Calculated properties

[DFT (r2SCAN)] cubic CoSi (P213, cubic), unsupported (110) film with a thickness of 0.62 nm, made, 12 atomic planes, top and bottom surfaces Si-terminated, each truncated 0.58 Å outside the adjacent Co/Si plane (remark: not checked against measurements; magnetic here, unlike the bulk, perhaps spuriously): per-atom excess energy E_exc vs. bulk (0 K) = 0.435 eV per atom, effective surface energy γ_eff at 0 K (excess energy per nominal area) = 2.05 J m⁻²
[harmonic transition-state theory on r2SCAN+rVV10//rev-vdW-DF2] CH3CCCCH2* → CH3CC* + CH2C* on Al/Rh-terminated RhAl(110) (remark: the same calculation in rev-vdW-DF2 missed its lab check on barriers): base-10 logarithm of the forward reaction rate constant in s⁻¹ at 200 °C = -1.1, base-10 logarithm of the forward reaction rate constant in s⁻¹ at 300 °C = 1.5, base-10 logarithm of the forward reaction rate constant in s⁻¹ at 400 °C = 3.3, log₁₀(k_−1/s⁻¹), reverse step, per site with θ = 1 for each reacting adsorbate, T = 300 °C = 3.7
[transition-state theory on optB88-vdW//r2SCAN+rVV10] amorphous Al2O3 surface bearing 7.2 OH groups per nm², reaction O-[C3H9Si]* + WCl5 → O-WCl4* + [C3H9Si]Cl at a full inhibitor layer of (dimethylamino)trimethylsilane (bound by SiMe3(NMe2) + H* → SiC3H9* + C2H7N; 2.7 per nm²), less one molecule per cell,, 1.11 nm² supercell, gas pressure 10 Pa (remark: not checked against measurements; one patch of a glass that a learned potential made; the slab has a lower form; with estimated vibrations): lg(k/s⁻¹) for the reaction starting from the adsorbed state, 400 °C = 1.4
[r2SCAN+rVV10] SnS2 monolayer on a polar CuInP2Se6 monolayer, √3×√3 overlayer rotated by 30° on a 1×1 polar layer strained to match it, the polar layer's out-of-plane polarization pointing away from SnS2, which sits on the face lacking Cu (remark: not checked against measurements): conduction band offset ΔE_c (SnS2 minus polar layer) = -0.578 eV, lowest conduction-band energy of SnS2 referred to the vacuum on the polar-layer side of the heterostructure = -4.667 eV
[RPBE//r2SCAN+rVV10] (0001) surface of ruthenium with all fcc hollow sites occupied by hydrogen atoms, reaction H2 → H* + H*, 1.01 nm² supercell (remark: r2SCAN+rVV10 missed its lab check on barriers): E_a from the adsorbed state = 1.05 eV, transition-state energy relative to the separated reactants = 1.07 eV
[transition-state theory on rev-vdW-DF2//r2SCAN+rVV10] H-covered Si(001)-2×1, with one Sb atom just under the site, reaction H* + H* → H2(g) (recombinative desorption) at neighbouring atoms of two dimers in one row (Si-H and Si-H), 2.36 nm² cell (remark: r2SCAN+rVV10 missed its lab check on barriers; its electronic state is in doubt): log10[k(400 °C)/s⁻¹] = 3.2, log10[k(600 °C)/s⁻¹] = 5.6, log10[k(800 °C)/s⁻¹] = 7.0, log10[k(1000 °C)/s⁻¹] = 8.0
[HSE06 on r2SCAN geometries] amorphous Ga-Zn oxide (Ga:Zn = 1:2), Ga atom (bonded to 4 O; 3.27 Å from the defect) at interstitial H (charge -1; as H on metal; nearest metals Zn at 1.6 Å, Zn at 1.8 Å, Ga at 2.8 Å, Ga at 2.9 Å and Ga at 3.1 Å) (remark: such values missed their lab check; a learned potential made the glass; usually not the lowest form at this charge): ⁷¹Ga quadrupolar coupling constant C_Q = 7.1 MHz
[LDA + Landauer transport] the bcc Mo(110) / about 10 Å of melt-quenched TiN / bcc Mo(110) junction, the lowest in energy of 3 small samples, listed from the bottom up, close-packed rows parallel (remark: the same calculation in r2SCAN missed its lab check on sharp joins of pure metals; a learned potential made the glass; the film has reacted with the leads; its magnetic state is unsure): resistance-area product = 3.73 fΩ m², mean electron reflection probability = 81.9 %, Landauer conductance divided by cross-sectional area = 0.2195 ×10¹⁵ S/m²
[r2SCAN+rVV10//rev-vdW-DF2] reaction Rh(acac)3(g) + 1/2 (CH3)3CNH2(g) → Rh(s) + 3 Hacac(g) + 1/2 CH3CCH(g) + 1/2 HCN(g), Hacac: acetylacetone (enol), acac: acetylacetonate (remark: this method missed its lab check, putting depositions too far uphill): ZPE-uncorrected reaction energy (electronic energies only) = 2.41 eV, ΔG at 200 °C with each gas at 1 bar = -0.05 eV, ΔG at 300 °C with each gas at 1 bar = -0.50 eV, ΔG at 400 °C with each gas at 1 bar = -0.95 eV
[transition-state theory on r2SCAN+rVV10] Si44N62H26 supercell representing amorphous SiN:H with 20 at% H, reaction Si-N + H2 → Si-H + H-N of one molecule with one Si-N bond, attack at Si 4-fold coordinated by N, leaving N 3-fold coordinated by Si at 124° and 124° to the reacting bond, one 1.78 Å bond chosen for low product energy (remark: not checked against measurements; the glass is a bond-switching model; other bonds change too; no tunnelling or back reaction): pre-exponential factor including the ZPE term at 25 °C (log10 of the value in s⁻¹) = 12.2, intrinsic rate constant at 400 °C with the molecule in place at the bond (log10 of the value in s⁻¹) = 2.9, reaction rate per bond at 400 °C in equilibrium with a gas reservoir at 1 bar (log10 of the value in s⁻¹) = -3.6, pre-exponential factor including the ZPE term at 400 °C (log10 of the value in s⁻¹) = 12.1, intrinsic rate constant at 900 °C with the molecule in place at the bond (log10 of the value in s⁻¹) = 6.6, reaction rate per bond at 900 °C in equilibrium with a gas reservoir at 1 bar (log10 of the value in s⁻¹) = 0.7
[harmonic transition-state theory on optB88-vdW//rev-vdW-DF2] the reaction CH3NH* → CH3N* + H* on Al-terminated RuAl(100) (remark: the same calculation in rev-vdW-DF2 missed its lab check on barriers): base-10 logarithm of the forward reaction rate constant in s⁻¹ at 200 °C = 0.6, base-10 logarithm of the forward reaction rate constant in s⁻¹ at 300 °C = 2.9, base-10 logarithm of the forward reaction rate constant in s⁻¹ at 400 °C = 4.6, log₁₀(k_−1/s⁻¹), reverse step, per site with θ = 1 for each reacting adsorbate, T = 300 °C = 6.1
[hybrid DFT (HSE06)] 2H-MoS2 (P63/mmc, hexagonal), Pt atom occupying a Mo lattice site: full width at half maximum of the emission band at 300 K for electron capture at charge 0 = 0.22 eV
[optB88-vdW//rev-vdW-DF2] elementary step *ScCl2 → *ScCl + *Cl over Sc/Si-terminated ScSi(010) (lattice parameters ordered c < a < b) (remark: the same calculation in rev-vdW-DF2 missed its lab check; the program warned about an electronic state; no saddle was found on the path): proposed-path barrier height above the adsorbed initial state = 0.93 eV
[HSE06 on r2SCAN geometries] glassy InGaZnO4, O atom (bonded to 2 Ga and 1 Zn; 3.86 Å from the defect) at an O vacancy (charge 0; the missing O was bonded to 1 Ga and 2 Zn; nearest metals Zn at 1.8 Å, Zn at 2.4 Å, Ga at 3.5 Å, Zn at 3.6 Å and Zn at 3.6 Å) (remark: such values missed their lab check; a learned potential made the glass; it may ionize in a larger cell; includes a lasting rearrangement of the glass): NQCC C_Q for ¹⁷O = 5.49 MHz
[DFT (r2SCAN)] β-Si3N4, Ti interstitial defect, N↑ − N↓ equivalent to 2 μB at q = +2 and 3 μB at q = +1 (remark: such values missed their lab check): full width at half maximum of the emission band at 0 K for electron capture at charge +2 = 0.51 eV, PL FWHM (0 K, hole capture, initial charge +1) = 0.52 eV
[optB88-vdW//r2SCAN+rVV10] amorphous SiO2 surface bearing 4.1 OH groups per nm², reaction Ru(chd)(CO)3 → Ru(chd)(CO)2* + CO (Ru(chd)(CO)3 = tricarbonyl(1,3-cyclohexadiene)ruthenium) at a full inhibitor layer of acetic acid (bound by AcOH + OH* → C2H3O2* + H2O; 3.4 per nm²), 1.45 nm² supercell (remark: not checked against measurements; one patch of a glass that a learned potential made; the slab has a lower form): transition-state energy relative to the separated reactants = 0.62 eV, E_a from the adsorbed state = 1.56 eV, inhibitor-induced shift in transition-state energy (inhibited minus uninhibited surface, each at its best site) = 0.03 eV, ΔE_rxn (separated reactants → adsorbed products) = 0.41 eV, ΔE, separated reactants → separated products = 0.78 eV